compound, system, functional, remark, "ΔΔE_TS (covered − clean, each vs. gas phase) [eV]"
reaction Rh(acac)(cod)* + O* → Rh(cyclo[CH2CH2CHCHCH2CHCHCH])(acac)* + OH* on Rh(111) precovered with 7.6 O per nm², "1.57 nm² cell, acac: acetylacetonate, cod: 1,5-cyclooctadiene", optB88-vdW//rev-vdW-DF2, "the same calculation in rev-vdW-DF2 missed its lab check on clean surfaces' barriers; the layer has a lower arrangement that the search missed; the layer rearranges into a higher form than its reference, and a lower one may exist; the search may have missed a lower arrangement of the layer; the clean surface's cell may differ in width; it binds differently on the clean surface", 1.73
adsorbed (CH3)2NNH2 → adsorbed CH3N(CH2)NH2 + adsorbed H on Ru(0001) bearing 3.1 Me-amd ligands per nm², "1.59 nm² cell, Me-amd: N,N'-dimethylacetamidinate", optB88-vdW//rev-vdW-DF2, the same calculation in rev-vdW-DF2 missed its lab check on clean surfaces' barriers; the clean surface's cell may differ in width, 1.39